MgSc2SnO6 (space group R3)
functional: DFT (LDA)
ΔH_f: -3.07 eV per atom

YScAgIn (space group F-43m)
functional: DFT-HSE06
calculated E_gap: 0.00 eV

Ti4RhAu3 (space group I4/mmm)
functional: HSE12
min. optical phonon freq. at Γ (imag. as negative): 46.06 cm-1

AcAgOSe (space group P4/nmm)
functional: DFT-PBEsol
volume per atom: 20.4 Å³ per atom

BiAlPAs (space group P-4m2)
functional: rMS-RPBEl
ΔH_f: -0.01 eV per atom

In2Ga2BAs5 (space group I-4m2), +4.5% uniaxial strain along [110]
functional: DFT-PBEsol
volume per atom: 23.0 Å³ per atom

CdHg3Te4 (space group I-42m), on the lattice of MgHg3Te4
functional: HSE12
calculated E_gap: 0.56 eV

BaLuIn2 (space group P4/mmm)
functional: PET-OMAD-S (machine-learned potential)
volume per atom: 29.6 Å³ per atom